Calculated properties

HSE06 on r2SCAN geometries run on interstitial Rh in a-C:H (36 at.% H), charge 0, mean over cells (remark: not checked against measurements; the glass is a bond-switching model) finished: barrier to diffuse 10 Å from its lowest-energy site = 2.56 eV
HSE06 on r2SCAN geometries run on single interstitial Co atom in a-GeSe, charge 0, mean over cells (remark: not checked against measurements; a learned potential made the glass; an electronic state is unsure; a lower path may be missing; charge or spin leaves the guest in some cells) finished: barrier to diffuse 10 Å from its lowest-energy site = 1.24 eV